Relaxed structures from a DFT study of a Ga vacancy near the interface of SiO2 on the polar faces of Al0.25Ga0.75N

They can include metastable forms and reference structures, such as a clean host or a free molecule. Learned potentials proposed many of the starting structures, and made any amorphous part.

A periodic cell (Al40Ga117H12N150O146Si66, charge -3), relaxed in HSE06:
531
Lattice="11.0371 11.4701 0 -11.9201 11.4701 0 0.8757 -0.6175 24.9292" pbc="T T T"
N -2.992 7.17 0.466
N -9.173 8.838 0.459
N -3.405 18.717 0.544
N -6.853 11.078 0.591
N -2.088 4.139 0.686
N 0.209 6.472 0.669
N -6.067 7.92 0.684
Si 4.193 9.268 0.726
N -2.491 15.601 0.672
N 5.771 16.314 0.74
N 2.844 17.159 0.717
N -0.281 17.904 0.724
N 3.3 5.736 0.781
N -3.674 10.308 0.847
N 0.613 14.8 0.832
N -5.674 16.456 0.78
N -1.131 1.107 0.947
N 1.036 3.387 0.87
N -0.625 9.53 0.887
N 7.756 10.309 0.879
N 1.494 11.749 0.859
N -10.059 11.881 0.89
N -1.488 12.555 0.913
N 6.752 13.311 0.89
N -4.676 13.393 0.855
N -1.17 21.03 0.87
N 3.673 14.057 0.954
N -7.772 14.179 0.962
Ga -3.468 5.388 1.231
Ga -1.152 7.692 1.236
N 5.336 8.069 1.223
Ga -7.38 9.31 1.213
Ga -3.872 16.902 1.236
Ga -0.308 4.72 1.319
Ga -4.259 8.501 1.298
N 2.601 8.853 1.317
Al -10.434 10.062 1.294
N 4.58 10.876 1.262
Ga -5.11 11.577 1.328
Ga -8.179 12.348 1.299
Ga -0.752 16.133 1.332
Ga 1.476 18.487 1.269
Ga -1.638 19.176 1.273
Ga 2.807 3.993 1.433
Al 5.011 6.268 1.423
Ga 1.995 7.053 1.391
Ga 7.156 8.507 1.386
Al -1.941 10.81 1.427
Al 0.22 13.038 1.442
Ga -2.866 13.838 1.383
Ga 8.542 13.842 1.415
Ga 2.364 15.391 1.417
Al 4.569 17.62 1.364
Al 0.571 1.657 1.466
Al 1.174 9.974 1.465
Al 9.456 10.83 1.458
Ga 6.325 11.492 1.468
Ga 3.296 12.212 1.476
Ga 5.44 14.585 1.511
Ga -5.987 14.708 1.456
N -3.457 5.44 3.228
N -1.213 7.701 3.223
N -4.326 8.474 3.247
N -7.37 9.224 3.216
N -1.613 19.179 3.248
N 0.667 21.448 3.212
N 0.616 1.639 3.331
N -0.321 4.685 3.275
N 7.239 8.485 3.348
N -2.047 10.779 3.303
N 9.457 10.785 3.334
N -5.146 11.553 3.284
N -8.197 12.319 3.282
N 0.199 13.097 3.313
N -2.926 13.855 3.333
N -0.733 16.145 3.281
N -3.86 16.909 3.251
N 4.563 17.681 3.268
N 1.542 18.479 3.256
N 2.807 3.975 3.381
N 4.999 6.155 3.353
N 1.939 6.933 3.378
N 1.035 10.013 3.354
N 6.404 11.582 3.41
N 3.239 12.366 3.414
N 8.533 13.879 3.357
N -5.993 14.662 3.395
N 5.458 14.666 3.424
N 2.37 15.468 3.354
Al 5.452 7.961 3.831
Al 2.392 8.74 3.817
Ga 1.03 3.438 3.935
Ga -2.086 4.208 3.911
Ga 0.157 6.459 3.915
Ga -2.972 7.209 3.881
Al -6.058 7.98 3.851
Ga -0.725 9.486 3.902
Ga -3.825 10.27 3.894
Ga -6.905 11.022 3.897
Ga 4.595 11.039 3.896
Ga -9.971 11.8 3.866
Ga -1.585 12.575 3.91
Ga 9.874 12.586 3.929
Ga -4.702 13.342 3.94
Ga -7.782 14.126 3.924
Ga 0.595 14.887 3.935
Ga -2.52 15.666 3.909
Al -5.592 16.431 3.923
Al 5.873 16.435 3.913
Al 2.82 17.213 3.901
Ga -0.262 17.934 3.875
Ga -3.383 18.676 3.925
Al 1.946 20.224 3.876
Ga -1.133 20.962 3.873
Al 3.27 5.724 3.963
N 4.139 9.227 3.985
Ga 7.676 10.257 3.983
Ga 1.493 11.79 3.971
Ga 6.78 13.352 4.009
Ga 3.672 14.135 3.995
N -2.977 7.231 5.84
N 5.518 7.914 5.824
N -6.071 8.016 5.768
N -0.759 9.496 5.841
N -9.985 11.802 5.824
N -5.568 16.393 5.83
N 5.877 16.441 5.814
N 2.791 17.224 5.811
N 1.962 20.2 5.811
N -1.141 20.973 5.828
N 0.987 3.434 5.878
N -2.047 4.208 5.868
N 3.235 5.723 5.869
N 0.145 6.419 5.891
N 2.291 8.684 5.871
N -3.872 10.296 5.86
N 7.634 10.298 5.936
N -6.886 10.997 5.875
N 4.619 11.096 5.944
N 1.479 11.81 5.9
N -1.606 12.569 5.854
N 9.871 12.577 5.871
N -4.723 13.288 5.889
N 6.759 13.333 5.942
N -7.801 14.101 5.882
N 3.666 14.144 5.932
N 0.554 14.905 5.875
N -2.466 15.664 5.867
N -0.238 17.904 5.858
N -3.358 18.684 5.881
Al 4.144 9.228 6.029
Al 1.907 6.956 6.431
Al -7.338 9.245 6.432
Ga 1.03 9.996 6.442
Ga -2.069 10.775 6.443
Ga -2.939 13.855 6.438
Al -0.735 16.153 6.447
Al 1.49 18.444 6.42
Ga 0.615 21.493 6.441
Ga 0.608 1.62 6.453
Ga 2.779 3.937 6.453
Al -0.31 4.675 6.458
Ga -3.406 5.453 6.508
Ga 5.036 6.215 6.505
Ga -1.198 7.724 6.459
Ga -4.312 8.498 6.479
Ga 7.189 8.472 6.514
Ga 9.43 10.774 6.455
Al -5.159 11.546 6.46
Al 6.322 11.564 6.497
Ga -8.221 12.305 6.458
Ga 3.263 12.309 6.495
Ga 0.16 13.089 6.478
Ga 8.54 13.87 6.463
Ga -6.017 14.635 6.478
Ga 5.452 14.66 6.503
Ga 2.329 15.432 6.463
Ga -3.833 16.911 6.515
Ga 4.567 17.711 6.492
Ga -1.603 19.193 6.458
N -0.313 4.64 8.345
N 4.196 9.206 8.287
N -0.741 16.128 8.34
N 1.489 18.425 8.334
N 0.635 1.573 8.404
N 2.801 3.885 8.398
N 1.915 6.915 8.358
N -1.229 7.753 8.406
N -7.306 9.216 8.354
N 1.033 10.078 8.413
N -2.061 10.763 8.384
N 9.438 10.766 8.395
N -5.166 11.566 8.362
N 6.33 11.581 8.399
N -8.256 12.339 8.431
N 0.18 13.053 8.421
N -2.95 13.848 8.366
N 8.531 13.855 8.386
N -6.06 14.678 8.447
N 2.356 15.392 8.403
N -1.64 19.221 8.411
N 0.619 21.548 8.42
N -3.455 5.433 8.469
N 5.068 6.21 8.511
N -4.358 8.472 8.452
N 7.154 8.466 8.487
N 3.211 12.354 8.471
N 5.415 14.7 8.461
N -3.883 16.895 8.48
N 4.612 17.71 8.495
Ga 2.414 8.76 8.791
Ga 0.093 6.445 8.913
Ga 4.557 10.982 8.928
Al -7.805 14.134 8.934
Al 3.665 14.144 8.933
Ga -0.326 17.918 8.937
Ga 1.941 20.221 8.907
Ga 1.024 3.381 9.034
Ga -2.076 4.158 9.025
Ga 3.289 5.654 9.007
Ga -0.717 9.52 9.047
Ga -3.833 10.271 8.987
Ga 7.646 10.272 8.987
Ga -6.916 11.023 8.991
Al -9.987 11.834 8.995
Al 1.477 11.815 8.995
Ga -1.628 12.564 8.963
Ga 9.857 12.572 8.96
Ga -4.716 13.368 9.004
Ga 6.758 13.373 9.023
Ga 0.583 14.854 9.038
Ga -2.509 15.624 9.016
Ga 2.834 17.147 9.034
Ga -1.165 20.988 9.038
Ga -2.982 7.229 9.097
Al -6.061 7.998 9.143
Al 5.408 8.002 9.085
Al -5.599 16.407 9.139
Al 5.871 16.418 9.139
Ga -3.41 18.692 9.106
N 2.356 8.681 10.747
N 0.137 6.479 10.839
N -7.842 14.172 10.786
N 3.629 14.181 10.781
N -2.058 4.105 10.942
N -3.802 10.283 10.908
N 7.673 10.289 10.913
N 1.491 11.821 10.95
N -1.637 12.577 10.871
N 9.841 12.589 10.869
N -2.491 15.567 10.935
N -0.291 17.947 10.866
N 1.904 20.162 10.865
N 0.979 3.302 10.989
N 3.203 5.704 11.006
Al 1.876 6.95 11.029
N -2.963 7.235 11.039
N -0.678 9.559 11.05
N -6.955 11.008 10.983
N 4.515 10.995 10.978
N -9.974 11.846 10.953
N -4.667 13.373 10.952
N 6.803 13.383 10.969
N 0.545 14.769 10.986
N 2.756 17.188 11.023
N -1.138 21.031 11.043
N -6.143 8.073 11.138
N 5.339 8.063 11.119
N -5.609 16.392 11.112
N 5.86 16.404 11.102
N -3.391 18.698 11.053
Al 1.427 18.416 11.169
Ga 3.293 12.407 11.293
Ga -8.166 12.422 11.365
Ga 0.668 21.511 11.429
Al 0.521 1.539 11.548
Ga -0.288 4.681 11.518
Ga 1.161 9.994 11.482
Ga -2.057 10.818 11.511
Ga 9.405 10.831 11.483
Ga -5.14 11.583 11.499
Ga 6.318 11.579 11.493
Al 0.091 12.996 11.533
Al -2.909 13.829 11.54
Ga -0.727 16.13 11.525
Ga 2.74 3.89 11.648
Al 3.921 9.296 11.58
Al 8.561 13.836 11.551
Ga -6.093 14.547 11.578
Ga 5.371 14.551 11.582
Ga -3.331 5.406 11.666
Ga -1.155 7.725 11.712
Ga -4.268 8.537 11.678
Ga 7.199 8.535 11.663
Al -7.532 9.33 11.676
Ga 2.301 15.344 11.659
Ga -3.765 16.868 11.674
Ga -1.606 19.191 11.734
Ga 4.963 6.223 11.79
Ga 4.523 17.686 11.804
O 2.629 9.581 13.035
O -6.719 13.56 13.066
O 4.708 13.609 13.071
O 0.215 0.925 13.157
H 2.788 3.784 13.173
O -0.111 5.204 13.245
H -0.969 7.855 13.232
O -8.598 9.697 13.153
O -0.21 12.452 13.165
O -2.623 13.614 13.238
O 8.876 13.616 13.242
H 2.349 15.264 13.186
H -1.363 19.323 13.247
O -5.018 11.369 13.268
O 6.486 11.406 13.265
O -0.54 16.604 13.263
O -2.797 5.292 13.39
O -3.95 8.921 13.45
O 7.533 8.928 13.428
O -3.22 16.747 13.398
O 4.975 6.151 13.638
O 4.51 17.559 13.64
O -2.401 11.056 13.687
O 9.054 11.062 13.803
Si -1.628 12.566 13.932
Si -3.975 10.421 14.011
Si 7.475 10.413 14.025
Si 9.849 12.559 13.956
Si -1.402 5.306 14.184
Si -1.833 16.703 14.203
Si 2.958 9.348 14.646
Si -8.377 9.277 14.734
Si -6.652 13.802 14.664
Si 4.813 13.872 14.654
O 4.208 10.35 14.774
O 5.927 15.061 14.806
O 2.824 19.156 14.769
O 3.426 7.835 14.876
O -5.492 14.932 14.901
Si 4.214 6.427 15.028
Si 3.696 17.817 15.004
O -6.995 9.994 15.086
O -8.143 14.244 15.119
O -1.273 4.079 15.222
O -1.417 6.623 15.172
O 3.332 14.201 15.234
O -1.745 15.462 15.234
O -1.794 18.001 15.21
O 3.046 5.306 15.267
O 2.559 16.683 15.267
O -0.802 1.527 15.466
O 6.807 10.431 15.518
O 5.333 12.631 15.533
O -1.297 12.926 15.475
O -4.482 10.548 15.551
O -6.295 12.512 15.558
O 1.208 3.308 15.681
O 1.73 9.604 15.679
Si 5.307 11.04 15.735
O 0.735 14.674 15.691
Si 2.748 3.806 15.804
O -9.548 9.609 15.808
O -3.75 5.678 15.922
Si -6.02 10.968 15.912
Si 2.253 15.215 15.869
Si -0.361 3.017 15.983
Si -0.835 14.406 16.009
O -4.109 17.043 15.988
Si 6.696 15.63 16.101
Si -4.743 15.541 16.197
Si -2.553 6.745 16.295
Si -2.929 18.142 16.332
O -6.435 6.535 16.376
O 5.154 6.535 16.389
O -2.912 8.325 16.541
O 8.659 8.273 16.491
O -0.715 9.803 16.58
O -0.959 21.098 16.584
O 7.755 14.57 16.694
O -3.725 14.464 16.839
Si 0.812 9.433 17.019
Si 0.561 20.88 17.133
O 4.713 10.712 17.191
O 5.542 15.742 17.24
Si 9.507 9.417 17.28
O -5.902 15.732 17.313
O 3.086 3.793 17.364
Si -2.112 9.484 17.359
O -6.412 10.696 17.447
O 8.678 10.8 17.489
O 2.473 15.301 17.451
O -0.804 3.119 17.553
O -1.231 14.52 17.587
O -2.026 6.247 17.742
O 0.816 7.918 17.657
O -3.001 10.795 17.719
Si 5.145 17.231 17.722
Si 5.649 5.768 17.765
O -2.412 17.724 17.807
O 0.693 19.434 17.901
Si -2.363 3.034 18.032
O 1.334 10.512 18.135
O -10.071 10.567 18.209
Si -2.764 14.456 18.154
O -4.572 6.314 18.532
O 6.972 6.294 18.608
Si 3.111 4.66 18.703
O 1.767 5.566 18.746
Si 4.903 11.105 18.736
O 4.384 5.671 18.765
O -1.635 8.978 18.824
Si 8.03 11.563 18.788
O 8.459 13.105 18.78
Si 2.666 16.099 18.821
O 3.947 17.094 18.785
O -2.05 20.447 18.794
Si -3.051 5.823 18.923
O 6.452 11.451 18.877
O -2.861 4.211 19.043
Si 1.232 7.072 19.006
Si -6.519 11.183 18.981
O -2.92 13.095 18.988
Si -3.41 17.296 19.014
Si -3.459 11.586 19.083
O 4.073 12.448 19.106
O -7.463 12.501 19.088
O -3.225 15.682 19.117
O 1.394 17.071 19.078
Si 0.993 18.627 19.306
O -5.026 11.625 19.353
O 2.501 7.911 19.523
O 4.456 9.757 19.528
Si -10.29 11.143 19.719
Si 1.203 11.1 19.656
O 3.269 3.512 19.817
O 1.637 12.644 19.843
O 2.035 1.223 19.878
O -7.036 9.912 19.864
O 2.932 14.908 19.876
O 2.26 19.372 19.974
O 0.042 6.881 20.107
Si 9.892 9.931 20.109
O 8.572 10.841 20.131
O -0.306 10.9 20.148
O 11.122 10.964 20.11
Si 3.104 13.315 20.091
Si -8.428 13.4 20.058
Si -1.528 9.857 20.188
O -2.592 6.541 20.28
Si 3.233 9.081 20.331
O -2.832 10.778 20.34
O -0.277 18.584 20.32
O -2.886 17.992 20.367
O 2.162 10.249 20.637
Si -8.217 9.214 20.734
O -9.416 10.302 20.786
Si -1.274 7.124 21.028
Si -1.67 18.753 21.135
O -1.367 8.718 21.295
O -1.982 20.337 21.286
O -7.769 13.359 21.508
O 3.756 13.221 21.566
O 3.676 8.422 21.723
O 5.455 11.194 21.752
O -6.065 11.428 22.169
O -7.85 8.765 22.253
O -1.414 6.454 22.524
Si 4.834 12.486 22.509
Si -6.796 12.774 22.644
O -1.632 18.302 22.694
O 1.414 7.162 22.785
Si 2.807 7.956 23.023
Ga 5.923 10.085 23.074
O 5.41 4.891 23.22
O -5.387 8.673 23.201
O 4.872 15.639 23.233
O 1.196 18.754 23.227
O -0.059 4.262 23.279
O -1.041 13.445 23.283
O 5.963 13.352 23.267
O -0.703 16 23.27
O -4.017 17.228 23.271
O -1.324 1.874 23.404
O -2.747 4.046 23.381
O -4.099 6.274 23.381
O 1.337 11.828 23.369
O -5.862 13.807 23.409
O -3.235 14.756 23.431
O 2.263 16.16 23.374
O 1.458 0.799 23.509
O 2.733 4.491 23.463
O -2.775 8.338 23.538
Ga -5.46 10.436 23.532
O 4.222 18.07 23.529
Ga 1.214 5.515 23.619
O 8.359 8.274 23.576
O -1.117 10.287 23.637
O 10.142 10.306 23.631
O 7.515 10.729 23.572
O -3.695 10.911 23.588
Si 2.275 19.857 23.572
Si -2.538 6.756 23.656
O -9.523 9.834 23.72
O 3.944 11.69 23.689
O -7.87 12.102 23.74
Ga 6.531 15.12 23.716
Ga -4.879 15.606 23.671
Ga 0.686 17.059 23.691
Si -2.934 18.244 23.707
Si -1.305 3.427 23.802
O 3.683 6.859 23.823
Si -5.348 7.248 23.837
O 2.431 9.388 23.764
Si -1.684 14.824 23.768
Si 3.729 16.535 23.848
Ga -0.28 0.517 23.909
Si 4.065 5.266 23.924
Ga -0.402 11.926 23.873
O 5.177 8.822 24.006
Si -2.6 9.851 24.014
Si 2.505 10.998 24.038
Si 8.696 9.769 24.053
Si -9.263 11.393 24.064
H 1.526 14.196 24.739
H 1.971 2.791 24.776
H 0.266 8.996 24.797
H 7.567 12.64 24.799
H -3.82 12.833 24.762
H -0.356 20.488 24.78
H 4.635 13.412 24.869
H -6.748 13.658 24.871
